Calculations on monoclinic PdTi$_{2}$S$_{4}$ (palladium titanium sulfide) (space group C2/m) with r2SCAN yield a lightness (L*) of 69, a redness (a*) of 2, a CIE b* of 11 and a C* of 11.
Calculations on Nb3C2 (space group P-3m1) with r2SCAN yield a lightness (L*) of 80, a redness (a*) of -1, a CIE b* of 5 and a C* of 5.
With r2SCAN+rVV10, we obtain for monoclinic CoPtTe$_{4}$ (cobalt platinum telluride) (space group P2/m) a lightness (L*) of 80, a redness (a*) of -2, a CIE b* of 2 and a C* of 3.
Calculations on cubic intermetallic Ni$_{2}$TaGa (space group Fm$\bar{3}$m) with r2SCAN yield a lightness (L*) of 74, a redness (a*) of -6, a CIE b* of 1 and a C* of 6.
Calculations on Y4Te3Se (space group Cmmm) with r2SCAN+rVV10 yield a lightness (L*) of 66, a redness (a*) of 6, a CIE b* of 32 and a C* of 32.
Calculations on Sr4YIn5 (space group P4/mmm) with r2SCAN yield a lightness (L*) of 81, a redness (a*) of 3, a CIE b* of -2 and a C* of 4.
Calculations on Hf2ZrSe (space group Cmcm) with r2SCAN yield a lightness (L*) of 79, a redness (a*) of 0.00, a CIE b* of 6 and a C* of 6.
Calculations on rhombohedral Mg$_{2}$Cu$_{3}$Ge (magnesium copper germanide) (space group R$\bar{3}$m) with r2SCAN yield a lightness (L*) of 87, a redness (a*) of 2, a CIE b* of 5 and a C* of 6.